DFT results

- CaP$_{2}$GeO$_{6}$ (R-3), at the lattice parameters of CaB$_{2}$GeO$_{6}$: MACE-MPA-0 (machine-learned potential) shear modulus (Hill average) 23.89 GPa, Young's modulus (Hill average) 68.76 GPa, elastic constant C11 349.1 GPa, elastic constant C12 211.2 GPa, elastic constant C13 115.1 GPa, elastic constant C33 214.8 GPa
- SrPb$_{2}$As$_{2}$ (P-3m1), at the lattice parameters of SrCa$_{2}$As$_{2}$: PBEsol calculated band gap 0.00 eV
- Mg$_{4}$Sn$_{3}$S$_{7}$ (Imm2), P = 1.5 GPa: r2SCANh calculated smallest direct gap 1.189 eV
- Sc$_{5}$MnPd$_{4}$ (P4/mmm): r2SCAN+rVV10 energy of formation -0.74 eV per atom
- Mg$_{2}$Hg$_{3}$Se$_{5}$ (I-4m2): r²SCAN hole mass (harmonic mean over directions) 0.207 m_e, median energy of the optical transitions 4.159 eV
- Au$_{2}$CuGa (P4/mmm): mBEEF density of states within about 0.2 eV of the Fermi level 0.275 states/eV per atom, mean Fermi velocity 11.25 10⁵ m/s
- AlB2-type MnB$_{2}$, shear strain of +2.25% between the [1-100] and [0001] directions: r²SCAN calculated band gap 0.00 eV [observed: unstrained MnB2 (P6/mmm): band gap = 0 eV (a metal, no gap)]
- Sr$_{2}$Zn$_{4}$GeSi$_{3}$ (P-4m2), (001)-plane biaxial strain: +2%: HSE06 density of states within about 0.2 eV of the Fermi level 0.187 states/eV per atom